{"formula": "TiN (100), bare", "case": "inhibitor layer of 1,3-diisopropylimidazol-2-ylidene (bound by IiPr → C9H15N2* + ½ H2), 1.78 nm² surface unit cell", "xc": "optB88-vdW//r2SCAN+rVV10", "remark": "r2SCAN+rVV10 missed its lab check on layers' densities and losses; its electronic state is in doubt", "coverage-dependent reaction energy per added molecule (0 to 0.6 molecules per nm²) [eV]": -1.51}
{"formula": "non-crystalline HfO2 with 6.7 surface OH groups per square nanometer", "case": "inhibitor layer of FC6H4NH2 (bound by FC6H4NH2 + OH* → C6H5NF* + H2O), 1.19 nm² surface unit cell", "xc": "rev-vdW-DF2//r2SCAN+rVV10", "remark": "r2SCAN+rVV10 missed its lab check on layers' densities and losses; one patch of a glass that a learned potential made", "coverage-dependent reaction energy per added molecule (0 to 0.8 molecules per nm²) [eV]": 0.34}
{"formula": "O-precovered Ru(0001) (θ = 0.25 ML, hcp hollows, 2×2 structure)", "case": "inhibitor layer of butanethiol (bound by BuSH → C4H9S* + ½ H2), 1.76 nm² surface unit cell", "xc": "r2SCAN+rVV10", "remark": "this method missed its lab check on layers' densities and losses", "coverage-dependent reaction energy per added molecule (0 to 0.6 molecules per nm²) [eV]": -2.21}